Calculated properties

amorphous HfO2 with 6.7 F per nm², reaction F* + Hf(MeCp)2Me(OMe) → OMe* + Hf(MeCp)2MeF (Hf(MeCp)2Me(OMe) = methoxo(methyl)bis(methylcyclopentadienyl)hafnium), 1.19 nm² cell / HSE06-D3(BJ)//r2SCAN+rVV10 (remark: r2SCAN+rVV10 missed its lab check on barriers; one patch of a glass that a learned potential made; the saddle may be that of another motion; the slab has a lower form) / E$_a$ from the adsorbed state: 1.01 eV / transition-state energy relative to the separated reactants: -1.19 eV
Cu(100) (clean surface), bis(ethylcyclopentadienyl)ruthenium adsorbed, 1.01 nm² periodic slab model / RPBE//r2SCAN+rVV10 (remark: not checked against measurements; crowded by its periodic images) / molecular adsorption energy (negative if bound): 0.62 eV
bare W(110), reaction C2H5S* + H2O → EtSH + OH* at a full inhibitor layer of ethanethiol (bound by EtSH → C2H5S* + ½ H2; 6.1 per nm²), 1.48 nm² cell, gas at 10 Pa / transition-state theory on rev-vdW-DF2//r2SCAN+rVV10 (remark: r2SCAN+rVV10 missed its lab check on layers' densities and losses; the loss may only thin the layer) / log10(net TOF / s⁻¹) at 150 °C, without competing reactions: -11.0 / log10(net TOF / s⁻¹) at 250 °C, without competing reactions: -7.9 / log10(net TOF / s⁻¹) at 350 °C, without competing reactions: -5.8 / log10(net TOF / s⁻¹) at 450 °C, without competing reactions: -4.3
bare TiN(100), dicarbonyl(cyclopentadienyl)(ethyl)ruthenium adsorbed on a full inhibitor layer of acetylacetone (enol) (bound by Hacac → C5H7O2* + ½ H2; 3.4 per nm²), less one molecule per cell,, 1.78 nm² cell / r2SCAN+rVV10 (remark: not checked against measurements; its electronic state is in doubt) / molecular adsorption energy (negative if bound): -0.50 eV
Ru(0001) (clean surface), reaction Ru(tmm)(CO)3 → C7H5O3Ru* + H* (by C-H scission; Ru(tmm)(CO)3 = tricarbonyl(trimethylenemethane)ruthenium) at a full inhibitor layer of butanoic acid (bound by nPrCOOH → C4H7O2* + ½ H2; 6.3 per nm²), 1.57 nm² surface unit cell, gas-phase pressure of 10 Pa / transition-state theory on r2SCAN+rVV10 (remark: not checked against measurements; from a constrained structure, not a true saddle; the final products' energy is unknown; the inhibitors move aside, over an unknown barrier; with estimated vibrations) / log10(net TOF / s⁻¹) at 150 °C, without competing reactions: -82.5 / log10(net TOF / s⁻¹) at 250 °C, without competing reactions: -67.0 / log10(net TOF / s⁻¹) at 350 °C, without competing reactions: -56.4
amorphous SiO$_2$ with 4.1 OH per 100 Å² of surface, Mo(CO)6 adsorbed on a full inhibitor layer of octylphosphonic acid (bound by OctPO3H2 + OH* → PC8H18O3* + H2O; 4.1 per nm²), less one molecule per cell,, 1.45 nm² periodic slab model / transition-state theory on optB88-vdW//r2SCAN+rVV10 (remark: not checked against measurements; one patch of a glass that a learned potential made; the reference layer relaxed to a lower form; the slab has a lower form; with estimated vibrations) / Arrhenius E$_a$ for molecular desorption at 250 °C: 0.59 eV / 150 °C rate constant for desorption as the intact molecule, as log10(k/s⁻¹): 9.4 / 250 °C rate constant for desorption as the intact molecule, as log10(k/s⁻¹): 10.7 / 350 °C rate constant for desorption as the intact molecule, as log10(k/s⁻¹): 11.6